compound, system, method, remark, "log10 reaction rate (s⁻¹ per free site, from gas, 1 Torr, 25 °C)", "log10 reaction rate (s⁻¹ per free site, from gas, 1 Torr, 250 °C)", "log10 reaction rate (s⁻¹ per free site, from gas, 1 Torr, 600 °C)", log₁₀ of the surface reaction rate constant k (s⁻¹) from the adsorbed state at 25 °C, log₁₀ of the surface reaction rate constant k (s⁻¹) from the adsorbed state at 250 °C, log₁₀ of the surface reaction rate constant k (s⁻¹) from the adsorbed state at 600 °C
"hydroxylated α-cristobalite SiO2(101) (4.9 OH/nm², single silanols)", "etch step (*CH2)SiF3 + HF(g) → *CH3 + SiF4(g) (HF breaking the last Si-C back bond), periodic slab with a lateral area of 1.63 nm²", transition-state theory on HSE06-D3(BJ)//r²SCAN+rVV10 with a CCSD(T) cluster correction, r2SCAN+rVV10 missed its lab check on barriers, -24.0, -12.8, -6.7, -23.0, -8.0, 0.0